With optB88-vdW, we obtain for a neutral copper interstitial defect in Mn<sub>2</sub>MgCl<sub>6</sub> (C2/m, #12) (36-atom cell, from the pure elements) (remark: not the ground state; doubtful: it includes the strain energy of another functional's geometry) an energy of formation of 2.25 eV.

Calculations on neutral antisite phosphorus on the gallium sublattice (site 2 of 4) in Al<sub>4</sub>Ga<sub>4</sub>P<sub>5</sub>As<sub>3</sub> (Pmm2, #25) (32-atom cell, from the pure elements) with MACE-MPA-0+D3(BJ) (machine-learned potential) yield an energy of formation of 1.81 eV.

With HSE06, we obtain for a neutral Al vacancy (site 2 of 2) in ScAl2Si (I-4m2) (36-atom cell, from the pure elements) (remark: doubtful: it includes the strain energy of another functional's geometry) an energy of formation of 2.01 eV.

Calculations on a neutral Ni vacancy (site 1 of 3) in PtNi5Al6 (Pmmm) (24-atom cell, from the pure elements) with HSE06 (remark: doubtful: it includes the strain energy of another functional's geometry) yield an energy of formation of 1.15 eV.

With PBEsol, we obtain for a neutral vacant iron site (14-fold site) in Al<sub>2</sub>Fe<sub>6</sub>B (P-62m, #189) (27-atom cell, from the pure elements) an energy of formation of 2.12 eV.

With PBEsol, we obtain for neutral antisite lead on the barium sublattice (site 1 of 2) in PbTi<sub>2</sub>Ba<sub>3</sub>O<sub>9</sub> (Amm2, #38) (30-atom cell, from the pure elements) an energy of formation of 4.19 eV.

Calculations on neutral antisite palladium on the magnesium sublattice in Ga<sub>2</sub>PdY<sub>3</sub>Mg<sub>3</sub> (P31m, #157) (27-atom cell, from the pure elements) with r2SCAN yield an energy of formation of -0.24 eV.

Calculations on a neutral Hf vacancy in HfZrGe2 (R-3m) (52-atom cell, from the pure elements) with r2SCAN yield an energy of formation of 4.41 eV.

Calculations on a neutral vacant hafnium site (site 2 of 2) in ZrHf<sub>4</sub>Se<sub>10</sub> (C2/m, #12) (45-atom cell, from the pure elements) with MACE-MPA-0+D3(BJ) (machine-learned potential) (remark: doubtful: the cell, or its vacuum, may be too small for this result) yield an energy of formation of 6.52 eV.

Calculations on a neutral P-on-Ir antisite in IrPTe (P213) (24-atom cell, from the pure elements) with HSE06 (remark: doubtful: it includes the strain energy of another functional's geometry) yield an energy of formation of 4.02 eV.

Calculations on a neutral vacant zinc site (8-fold site) in Zn<sub>6</sub>Pt<sub>3</sub>Ba<sub>2</sub> (P31m, #157) (33-atom cell, from the pure elements) with PBEsol (remark: doubtful) yield an energy of formation of 0.83 eV.

With r2SCAN, we obtain for a neutral In-on-Sb antisite (site 3 of 7) in InGa6Sb7 (R3m) (42-atom cell, from the pure elements) (remark: doubtful) an energy of formation of 1.35 eV.